{"formula": "trigonal AlHgSCl", "sg": "P3m1", "xc": "PBEsol", "remark": "doubtful: it relaxed to a cell whose proportions differ from the given one's by over 8%", "volume [A^3/atom]": 26.0}